DFT results

According to PBEsol, tetragonal PbTiO3 [P4mm] (-1% biaxial strain in the (001) plane) has a cell parameter a of 3.823 Å, a density of 7.810 g/cc, a mean NN distance of 1.982 Å, a shortest O nearest-neighbour distance of 1.754 Å, a distance from O to its farthest first-shell neighbor of 1.961 Å and a perpendicular strain ε$_{⊥}$ along the (001) normal of 3.504 %. As measured, unstrained PbTiO3 (P4mm) has a density of 7.9 g/cm³ (single crystal). As measured, unstrained PbTiO3 (tetragonal perovskite, P4mm) has a = 3.902, c = 4.156 Å (single crystal, 298 K, neutron diffraction).